{"compound": "C replacing Si near the SiO2/4H-SiC interfaces on both polar faces (model 3)", "system": "3-C, 1-O bonded site 0.8 Å into 4H-SiC from interface 1, Si face (0001) against SiO2", "method": "HSE", "remark": "one site in one model; a metastable level; its rebonding leaves an atom further out short of a bond; this method missed its lab check", "(+2/+1) charge transition level above the VBM of 4H-SiC [eV]": 0.31, "thermodynamic charge-transition level ε(+2/+1) below the conduction-band minimum of 4H-SiC [eV]": 2.82, "(+2/+1) charge transition level above the a-SiO2 VBM [eV]": 2.83, "energy from the +2/+1 transition level up to the amorphous SiO2 CBM [eV]": 4.64}